Computed values

We ran r2SCAN meta-GGA on a Zn atom (bonded to 4 O; 3.16 Å from the defect) at an O vacancy holding one H (charge +1; as H on metal; the missing O was bonded to 2 In and 2 Zn; nearest metals Zn at 1.8 Å, Zn at 2.3 Å, In at 2.5 Å, In at 2.6 Å and Zn at 2.8 Å) in amorphous ternary oxide containing indium and zinc in a mole ratio of 1 to 3 (remark: such values missed their lab check; a learned potential made the glass) and found that its ⁶⁷Zn NMR quadrupolar coupling parameter C_Q is 17.4 MHz and its quadrupole asymmetry parameter η is 0.42.